{"compound": "tetragonal LaSnPd2", "space_group": "P4/mmm", "method": "r2SCAN", "remark": "doubtful", "mean Fermi speed [10⁵ m/s]": 5.660}
{"compound": "cubic Zr3VC4", "space_group": "Pm-3m", "system": "(110)-plane biaxial strain: +2%", "method": "PBEsol", "D(E) averaged from about 0.2 eV below to about 0.2 eV above E_F [states/eV per atom]": 0.354, "E_strained − E_unstrained [meV per atom]": 14.78, "mean biaxial stress (tension positive) [GPa]": 9.863}